DFT results

[r2SCAN+rVV10] h-boron nitride, uniaxial strain ∥ [1-100]: +1.5%: energy relative to the unstrained cell = 5.388 meV/atom, uniaxial stress, positive in tension = 12.81 GPa
[PBE+U] Mn1 S1 Se1 Zn1 (P3m1, #156): largest spin moment on one atom = 4.582 μB
[hybrid DFT (HSE06)] Ba2ZrTiO6 (Fm-3m), +0.8% biaxial strain in the (110) plane: calculated smallest direct gap = 3.831 eV
[SevenNet-0 (machine-learned potential)] germanium(II) sulfide (GeS), two-dimensional crystal, uniaxial strain of -0.75% parallel to the shortest primitive vector: lowest optical phonon at the zone centre (negative if imaginary) = 58.94 cm⁻¹
[MACE-MPA-0 (machine-learned potential)] Co2Ni2GeSi3 (Pm), -1.5% biaxial strain in the (100) plane: volume = 12.0 Å³ per atom
[DFT (PBEsol)] C2 Si1 Zr1 (P63mc, #186), ε_biax = +1.2% in the (0001) plane: mean electron effective mass = 0.48 electron masses
[LAK] Ge1 Hf1 Nb3 Si3 (Pm, #6), uniaxial strain ∥ [010]: +1%: volume = 16.5 Å³ per atom
[PET-OMat-S (machine-learned potential)] Ba1 I1 P1 (Cc, #9), (010) plane strained biaxially by +2.4%, remaining dimensions unchanged: energy relative to the unstrained cell = 8.011 meV/atom, mean in-plane stress, positive in tension = 1.320 GPa
[DFT (PBE)] Si2 Ta1 V1 (R-3m, #166): formation energy = -0.03 eV per atom
[WC] tetragonal InTe (I4/mcm): formation energy = -0.28 eV per atom [expt.: formation enthalpy -17.2 kcal/mol (298 K)]
[DFT (r2SCAN)] Sn2Si3 (Cm), -2% biaxial strain in the (001) plane (remark: doubtful): density of states within about 0.2 eV of the Fermi level = 0.062 states/eV per atom
[DFT (PBE)] BiCl3, sheet, +2.4% biaxial strain in its plane: electron affinity = 4.13 eV
[SevenNet-l3i5 (machine-learned potential)] Cr2 Hf1 N4 Zr1 (Cmmm, #65): volume = 10.8 Å³ per atom
[DFT (PBE)] K2 Nb1 O6 Ta1 (P4mm, #99), ε_biax = +1.6% in the (001) plane (remark: doubtful): hole mass (harmonic mean over directions) = 1.579 m_e
[GFN1-xTB (tight binding)] ordered W0.75Mo0.25Se2 (P-6m2, #187): volume = 19.0 Å³ per atom
[MACE-MPA-0 (machine-learned potential)] Cs1 Mo1 O3 (Pm-3m, #221): volume = 14.2 Å³ per atom